| Crystal | Symmetry | System | Functional | Remark | Result |
|---|---|---|---|---|---|
| bare Al(111) | - | ordered monolayer of the thiol C12H26S (R-SH → RS* + ½ H2, R = dodecyl), 3.63 molecules per nm², 1 per cell | rev-vdW-DF2 | not checked against measurements; a thicker slab binds a little more weakly | reaction energy per molecule relative to the uncoated surface and gas-phase molecules (negative = favorable) -2.17 eV; grafting energy per unit area from the vapour onto the ungrafted surface (negative = favourable) -7.9 eV/nm² |
| niobium trialuminide | I4/mmm, tetragonal | D0₂₂, uniaxial tension along [100], other stresses relaxed | DFT (r2SCAN) | past the first instability in r2SCAN | deformation energy ΔE at 15% strain in tension 204.9 meV atom⁻¹; deformation energy ΔE at 15.7% strain in tension 220.5 meV atom⁻¹; deformation energy ΔE at 16.2% strain in tension 233.6 meV atom⁻¹; deformation energy ΔE at 16.9% strain in tension 247.6 meV atom⁻¹; deformation energy ΔE at 17.5% strain in tension 260.2 meV atom⁻¹ |
| reaction Ti(N(CH3)2)3Cp(g) + 2 SiH3Cl(g) → TiSi2(s) + CpH(g) + 3 CH3NCH2(g) + 3 H2(g) + 2 HCl(g) | - | - | rev-vdW-DF2 | this method missed its lab check, putting depositions too far uphill | electronic energy of reaction 5.39 eV; Gibbs reaction energy at 200 °C, all gases at 1 bar each 0.92 eV; Gibbs reaction energy at 300 °C, all gases at 1 bar each 0.11 eV; Gibbs reaction energy at 400 °C, all gases at 1 bar each -0.70 eV |
| amorphous InGaZnO_x (In/Ga/Zn molar ratio 3/2/1) | - | Ga atom (bonded to 4 O; 3.34 Å from the defect) at an O vacancy with one H 6.8 Å away (charge +1; as H on metal; the missing O was bonded to 2 In, 1 Ga and 1 Zn; the metals nearest to the vacant site are Zn at 1.9 Å, In at 1.9 Å, Ga at 2.3 Å, In at 2.5 Å and In at 3.4 Å) | DFT (r2SCAN) | such values missed their lab check; a learned potential made the glass; includes a lasting rearrangement of the glass | nuclear quadrupole coupling constant C_Q of ⁷¹Ga 18.7 MHz; quadrupolar asymmetry 0.44 |
| wurtzite gallium nitride | - | sulfur replacing nitrogen neighboring a gallium monovacancy (S(N)–V(Ga)), charge 0, spin 1, about C1 symmetry, nucleus: Ga with 4 N at 1.92 to 1.95 Å, 1.93 Å from the atom with the most spin | DD-PBE0 on HSE06 geometries | - | ⁶⁹Ga quadrupole coupling constant 12.1 MHz; atomic spin population (Voronoi partitioning) -0.003 electrons |
| a shorted capacitor of polar (Pca21) Hf0.5Zr0.5O2 (001) between W(110) electrodes | - | 8 cation planes thick, ordered alloy, bcc W strained to fit the film, abrupt single-domain model, polarization counted from cubic fluorite, with 1/6 O added for each outermost cation at its top interface, polarized toward the top interface | TASK on r2SCAN+rVV10 geometries | not checked against measurements | n-type Schottky barrier shift at the top interface with respect to the stoichiometric case -0.05 eV |
| hafnium diboride | P6/mmm, hexagonal | dissolved Be, chemical potentials bounded by the elemental phases or spontaneous vacancy formation, competing compounds not considered | PBEsol on r2SCAN geometries | not checked against measurements; may not be converged with the cell's size; this route is in doubt | equilibrium activation energy for diffusion by the interstitial mechanism, relative to its most stable site (Hf-rich limit) 8.48 eV; equilibrium activation energy for diffusion by the interstitial mechanism, relative to its most stable site (B-rich limit) 6.87 eV |
| O_i point defect near the interface of a-Al2O3 on a-SiO2 | - | d = 5.6 Å into a-SiO2 (interface 1), coordination 1 O + 1 Si for charge +1 and 2 Si for charge -2 | hybrid DFT (HSE06) | one site in one model; a metastable level; not converged with the cell's size; this method missed its lab check; includes rebonding | charge transition level above the a-Al2O3 VBM for -1 → 0, at the fixed geometry of the initial charge state 0.47 eV; lattice relaxation energy following the vertical -1 → 0 transition 3.32 eV; configuration-coordinate difference ΔQ between the 0 and -1 charge states 6.2 amu^½ Å |
| w-aluminum nitride | - | carbon replacing nitrogen neighboring oxygen replacing nitrogen (C(N)–O(N)), charge +1, spin 1/2, about C1 symmetry, nucleus: Al with 3 N at 1.86 to 1.89 Å and 1 C at 2.04 Å, 2.04 Å from the atom with the most spin | r2SCAN on HSE06 geometries | - | ²⁷Al quadrupolar coupling constant 10.0 MHz; atomic spin population (Voronoi partitioning) 0.082 electrons |
| O vacancy at the 180° domain boundary on the (010) plane in polar Pca2₁ ZrO2 | - | no sign change of the tetragonal X2⁻ mode, polar layers in register, net charge 0, defect at fractional position (0.25, 0.25, 0.25) of the nonpolar parent, O site with CN = 4, wall area 54 Å² per defect, wall migration by the shift-inside path (O stays in its cation tetrahedron) | PBEsol on r2SCAN+rVV10 geometries | not checked against measurements | barrier to the wall stepping through the defect in the more favourable direction 0.143 eV; energy barrier for the DW to step through the point defect, hard direction of motion 0.143 eV; overall barrier to wall passage through the defect, lower-barrier direction 0.200 eV; overall DW propagation barrier across the defect site (harder direction) 0.201 eV; domain-wall motion barrier without the defect, for the same wall area 0.098 eV |
| F at the Σ13 (431)[-111] symmetric tilt grain boundary in fcc Cu | - | one solute atom per 0.98 nm² | DFT (r2SCAN) | not checked against measurements | E_seg^FS (substitutional site in bulk Cu → most stable site on either fracture surface, negative = bound) -2.75 eV |
| In-Zn-O in the amorphous phase (In:Zn at. ratio 1:1) | - | O atom (bonded to 1 In and 3 Zn; 3.33 Å from the defect) at interstitial H (charge -1; as a hydroxyl; nearest metals Zn at 2.5 Å, Zn at 2.6 Å, Zn at 2.7 Å, In at 2.9 Å and Zn at 3.2 Å) | HSE06 on r2SCAN geometries | such values missed their lab check; a learned potential made the glass; it may ionize in a larger cell; metals trap two of the electrons, and in HSE06 such forms are almost never as stable as charge +1 | ¹⁷O QCC (C_Q) -1.78 MHz |